Calculated properties

Task: estimate the BLYP result for a theta-Al$_{2}$O$_{3}$(001) slab (5.5 Å thick).
Answer: EA 3.35 eV
In the lab, Al2O3 (phase not stated) shows an electron affinity of 1.35 eV.